Calculations on a (100) film of La2IrGe (about 11 Å thick (on the ordered crystal's own axes)) with r²SCAN yield an electronic DOS in a window of about ±0.2 eV centered on the Fermi energy of 0.781 states/eV per atom. With HSE06, we obtain for niobium tungsten aluminum carbide (Nb2WAlC2) in P6_3mc an electronic DOS in a window of about ±0.4 eV centered on the Fermi energy of 0.323 states/eV per atom. Calculations on lead substituting for indium (site 2 of 3) in MgZr2In5 intermetallic in Pbam (1 out of 20) with r2SCAN+rVV10 yield a ΔE_sub of 0.85 eV. With HSE06, we obtain for a neutral niobium vacancy defect in niobium platinum silicide (Nb2PtSi2) in P4/mbm (calculated in a cell of 30 atoms) an electronic DOS in a window of about ±0.4 eV centered on the Fermi energy of 0.366 states/eV per atom.